Computed values

Calculations on the manganese cobalt silicide MnCoSi in P6₃/mmc, no. 194 with HSE06 (remark: doubtful: it includes the strain energy of another functional's geometry) yield a formation energy from the elements of -0.17 eV per atom.
With PBEsol, we obtain for ferroelectric LiTaO3 in R3c a formation energy from the elements of -2.76 eV per atom. In the lab, it shows a formation enthalpy of -1419.2 kJ/mol (hexagonal, 298 K).
With SevenNet-0 (machine-learned potential), we obtain for AgAuCu₂Co₂Sn₂ in Pmmm, no. 47 (2 + 2 superlattice) (remark: doubtful: it relaxed to a cell whose proportions differ from the given one's by over 8%) a formation energy from the elements of 0.12 eV per atom.
With HSE06, we obtain for TiCrMo₂C₂N₂ in P3m1, no. 156 (1 + 1 superlattice) a computed VBM–CBM gap of 0.00 eV.
Calculations on the Ta-Rh-Ni compound TaRh₂Ni in Amm2, no. 38 with r²SCAN-L (remark: doubtful: the average over energy may be far from the value at the Fermi level itself, and can even change the other way) yield a DOS within ~0.4 eV of EF of 0.722 states/eV per atom.
Calculations on Pd₂CuNiIn₄Bi₂ in P3m1, no. 156 (2 + 2 superlattice) with r2SCAN yield a DOS within ~0.4 eV of EF of 0.434 states/eV per atom.
With OFR2, we obtain for ordered Mo₀.₅W₀.₅BO₄ in P4̄, no. 81 (1 + 1 superlattice) (remark: doubtful: the cell isn't fully relaxed) a DOS within ~0.4 eV of EF of 0.240 states/eV per atom, a spin polarization ratio near the Fermi energy of 88.23 % and a maximum site-projected spin moment of 1.128 μB.
With r2SCAN, we obtain for Pt2InGaSi2 in P-4m2 (1 + 1 superlattice) a DOS within ~0.4 eV of EF of 0.311 states/eV per atom.
With SOGGA11, we obtain for the Nb-Mo-Ru compound NbMo₂Ru₃ in P6̄m2, no. 187 a DOS within ~0.4 eV of EF of 0.984 states/eV per atom.
With r2SCAN, we obtain for the Gd-Zr-Pd compound GdZr₂Pd₂ in I4/mmm, no. 139 a DOS within ~0.4 eV of EF of 0.780 states/eV per atom, a spin polarization ratio near the Fermi energy of 5.26 % and a maximum site-projected spin moment of 6.953 μB.
Calculations on HfNbSeSTe2 in P3m1 (1 + 1 superlattice) with r²SCAN+rVV10 yield a bulk elastic modulus of 33 GPa.
Calculations on CsKTlGaPb₂ in Pmm2, no. 25 (1 + 1 superlattice) with PBEsol yield a DOS within ~0.4 eV of EF of 0.340 states/eV per atom.